DFT results

[HSE06 hybrid DFT] Ta2Se3 (P21/m), (110) surface, 11.9 Å film (remark: doubtful: this k-mesh is coarse for a metal): ionization energy = 3.5 eV
[HSE06 hybrid DFT] Nb8Co (I4/mmm), (100) surface, 14.4 Å film: magnetic moment = 0.2 μB per atom
[r2SCAN meta-GGA] BiGe₅La₈ (I4̄), silicon-for-germanium substitution (site 1 of 2), site fraction 1/10: density of states within about 0.4 eV of the Fermi level = 0.596 states/eV per atom
[rev-vdW-DF2] 2H-VS2 (P63/mmc), sheet, 2 layers: work function = 6.2 eV